{"compound": "a-In–Ga–Zn–O with cation ratio In:Ga:Zn = 3:2:1", "system": "O atom (bonded to 2 In and 1 Ga at 1.93 to 2.18 Å), melt-quench model no. 3, without defects", "method": "LAK on r2SCAN geometries", "remark": "such values missed their lab check; a learned potential made the glass", "¹⁷O NMR quadrupolar coupling parameter C_Q [MHz]": -3.43}
{"compound": "a-In–Ga–Zn–O with cation ratio In:Ga:Zn = 1:4:1", "system": "O atom (bonded to 3 Ga and 1 Zn at 1.85 to 2.17 Å), melt-quench model no. 7, without defects", "method": "r2SCAN with semicore states", "remark": "such values missed their lab check; a learned potential made the glass", "¹⁷O NMR quadrupolar coupling parameter C_Q [MHz]": -2.41}